The H_{i}–C_{N} center in beta-trisilicon tetranitride (charge -1, spin 1/2, on the N site with 3 Si at a mean 1.74 Å, about Cs symmetry, nucleus: N with 3 Si at 1.71 to 1.74 Å, 1.74 Å from the atom with the most spin, mean of 2 alike, the lower in isotropic coupling's size of 2 such) was studied in HSE06 (remark: this charge is never the stable one), where its principal ¹⁴N hyperfine value (smallest in size) equals 12.4 MHz, its principal ¹⁴N hyperfine value (middle in size) equals 12.5 MHz, its principal ¹⁴N hyperfine value (largest in size) equals 15.8 MHz and its core-polarization part of the isotropic ¹⁴N hyperfine coupling equals -0.54 MHz.